Simulation summary

pristine NiSi(010) in the Pnma setting with b as the smallest lattice parameter, surface Ni atom (bonded to 4 Si, and to Cl of the adsorbate; 0.2 Å above the adsorbate-free surface's top heavy atom) beside reacted WCl6 (split into Cl4W (on Ni and Si) and 2 × Cl (on Si)), θ = 0.89 nm⁻² by r2SCAN ΔSCF on r2SCAN+rVV10 geometries (remark: its lab check passed, but had no case like this; the thin slab distorts; the surface is metastable, as it has a lower form; other products may be lower) -> Ni 2p3/2 CLS relative to the substrate component -0.85 eV, ΔBE_initial(Ni 2p3/2) vs. substrate peak -0.76 eV, Ni 2p3/2 core-level shift from the substrate line (final-state part only) -0.09 eV